Al₈SbAs₇ in F4̄3m, #216, Ru_{Al}, site 16e of an ordered alloy, neighbours 3×As and 1×Sb, ⟨d⟩ = 2.49 Å | r²SCAN (remark: the spin is unsure) | number of unpaired spins in charge state +1: 0.0 | number of unpaired spins in charge state 0: 1 | μ_Ru in the PAW sphere at defect charge state q = 0: 0.59 μ_B
Al₇BN₈ in Cm, #8, Pt_{Al}, ordered compound, not a random alloy, Wyckoff site 4b, 4 × N at d_avg = 1.90 Å | r²SCAN (remark: the spin is unsure) | number of unpaired spins in charge state +2: 1 | number of unpaired spins in charge state +1: 0.0 | number of unpaired spins in charge state 0: 1 | number of unpaired spins in charge state -1: 0.0 | number of unpaired spins in charge state -2: 1 | number of unpaired spins in charge state -3: 0.0
MgZn₃Se₄ in P4̄3m, #215, Sc_{Zn}, atomically ordered alloy | r²SCAN | number of unpaired spins in charge state +1: 0.0 | number of unpaired spins in charge state 0: 1
Al2SbAs in P-4m2, Na on Al's site, an ordered alloy | r2SCAN+rVV10 | number of unpaired spins in charge state -1: 1 | number of unpaired spins in charge state -2: 0.0